At the r²SCAN level, V1 W2 Zr1 in P4/mmm, No. 123 (on the lattice of NbVW2) shows a density of states within about 0.2 eV of the Fermi level of 1.108 states/eV per atom, a mean Fermi velocity of 4.751 10⁵ m/s, a Drude plasma energy (mean over directions) of 7.623 eV, a Drude plasma energy (in the basal plane) of 7.820 eV, a Drude plasma energy (along c) of 7.214 eV and a resistivity times mean free path, ρλ (mean over directions) of 5.135 10⁻¹⁶ Ω m².
According to GGA-PBEsol, C1 Zn2 in P-3m1, No. 164 has a lowest optical phonon at the zone centre (negative if imaginary) of 159.6 cm⁻¹.
According to r2SCAN+rVV10, F6 Ni1 P1 Rb1 in P3, No. 143 has a formation energy of -2.38 eV per atom.
At the GGA-PBEsol level, Mg2HfS3O in Cm shows a lowest optical phonon at the zone centre (negative if imaginary) of 86.09 cm⁻¹, a mean electronic relative permittivity of 5.092 and a long-wavelength refractive index (mean over directions) of 2.256.
At the PET-MAD-S 1.6+D3(BJ) (machine-learned potential) level, Cs4CuBr3 in Cmmm shows a bulk modulus of 11 GPa.
According to HSE, Al1 F6 Hg1 Rb1 in P312, No. 149 (remark: doubtful: it includes the strain energy of another functional's geometry) has a formation energy of -2.83 eV per atom.
According to GGA-PBEsol, Ge1 Ti1 Y1 in P4/nmm, No. 129 has a formation energy of -0.76 eV per atom.
According to GGA-PBEsol, Se1 Ti1 in P6_3/mmc, No. 194 (+1% uniaxial strain along [0001], other dimensions held) (remark: without LO-TO splitting) has a highest zone-center phonon frequency of 266 cm⁻¹.
According to r²SCAN, ordered In0.2Ga0.8As in I-4m2, No. 119 (remark: doubtful) has a mean electronic relative permittivity of 12.09 and a long-wavelength refractive index (mean over directions) of 3.477.
At the GGA-PBEsol level, Ba6 Cd2 In3 Na1 in Immm, No. 71 (+2% biaxial strain in the (010) plane) shows a volume of 37.7 Å³ per atom.
According to r²SCAN, Ge1 N8 Sc6 Zn1 in P-42m, No. 111 (remark: without LO-TO splitting) has a highest zone-center phonon frequency of 702 cm⁻¹.
According to PET-OMAD-S (machine-learned potential), Al6PAs5 in C222 has a bulk modulus of 70 GPa.
According to HISS, Al2 Rh1 V5 in P-4m2, No. 115 has a density of states within about 0.2 eV of the Fermi level of 0.184 states/eV per atom.
At the r²SCAN level, Se1 V1 in P6_3/mmc, No. 194 (+2% uniaxial strain along [0001], other dimensions held) (remark: not the ground state) shows a lowest optical phonon at the zone centre (negative if imaginary) of 144.0 cm⁻¹.
According to r2SCAN+SOC, Ca1 Rh1 Zn1 in Imma, No. 74 has a formation energy of -0.51 eV per atom.
At the r2SCAN+D3(BJ) level, Re1 S3 Te1 W1 in P3m1, No. 156 (+1.12% shear strain between [0001] and [1-100]) shows a lowest optical phonon at the zone centre (negative if imaginary) of 20.93 cm⁻¹.
According to HSE, Al6 Rh4 Ta1 Ti1 in I4/mmm, No. 139 has a computed band gap of 0.00 eV.
According to r2SCAN+rVV10, ZrIr2SSe5 in Cm (at 1.5 GPa) has a lattice constant a of 13.39 Å, a lattice constant b of 3.633 Å, a lattice constant c of 7.993 Å, a density of 8.079 g/cm³, a mean distance to the nearest neighbour of 2.473 Å and a shortest distance from Se to its first shell of neighbours of 2.487 Å.
At the WC level, ordered Sr1.75Ca0.25As in R3m, No. 160 shows a density of states within about 0.4 eV of the Fermi level of 0.490 states/eV per atom.
At the BEEF-vdW level, Ga1 Ru1 Y1 in P-6m2, No. 187 (remark: without LO-TO splitting) shows a highest zone-center phonon frequency of 223 cm⁻¹.
According to rVV10, Cd2MnI6 in P-31m has a largest spin moment on one atom of 4.518 μB.
According to GGA-PBEsol, ordered Mg0.4Zn0.6O in I4/mmm, No. 139 has a formation energy of -1.96 eV per atom.
At the PET-OMat-S (machine-learned potential) level, S4 Ta1 W2 in C2/m, No. 12 shows a bulk modulus of 130 GPa.
According to GGA-PBEsol, RhPtCu4 in P4/mmm has an elastic constant C33 of 207.2 GPa, an elastic constant C44 of 124.0 GPa, a Drude plasma energy (mean over directions) of 5.727 eV, a Drude plasma energy (in the basal plane) of 6.320 eV, a Drude plasma energy (along c) of 4.302 eV and a resistivity times mean free path, ρλ (mean over directions) of 7.818 10⁻¹⁶ Ω m².
At the GGA-PBEsol level, Pt1 Se1 Sr2 in R-3m, No. 166 shows a volume of 28.9 Å³ per atom.
According to r2SCAN+D3(BJ)+SOC, AlBP2 in Pmn21 has a computed band gap of 0.80 eV.
According to GGA-PBEsol, ordered CuGa0.5Al0.5 in C2/m, No. 12 has a volume of 13.3 Å³ per atom.
At the MACE-MPA-0 (machine-learned potential) level, ordered In0.75Ga0.25Sb in I-42m, No. 121 shows an elastic constant C44 of 28.31 GPa, a Poisson's ratio (Hill average) of 0.302, a Vickers hardness (empirical estimate) of 2.970 GPa, a longitudinal speed of sound in a polycrystal of 3.571 km/s, a transverse speed of sound in a polycrystal of 1.901 km/s and an elastic Debye temperature of 194.5 K.
At the GGA-PBEsol level, Cu1 Pt1 Zr4 in Cmmm, No. 65 shows a density of states within about 0.2 eV of the Fermi level of 0.734 states/eV per atom, a shear modulus (Hill average) of 44.95 GPa, a Young's modulus (Hill average) of 121.4 GPa, a Drude plasma energy (mean over directions) of 3.758 eV, a resistivity times mean free path, ρλ (mean over directions) of 14.29 10⁻¹⁶ Ω m² and a Poisson's ratio (Hill average) of 0.350.
According to HSE, As1 Sc1 Se3 in P2_1/m, No. 11 has a computed smallest direct gap of 1.175 eV.
At the PET-OMat-S (machine-learned potential) level, As1 Cd1 Sb1 Sr2 in Cmc2_1, No. 36 (+1% biaxial strain in the (010) plane) shows a lowest optical phonon at the zone centre (negative if imaginary) of 49.02 cm⁻¹.
According to DFT-LDA, Cs1 I3 Zn1 in Cmc2_1, No. 36 has a mean electronic relative permittivity of 3.692, a long-wavelength refractive index (mean over directions) of 1.921 and a lowest optical phonon at the zone centre (negative if imaginary) of 16.98 cm⁻¹.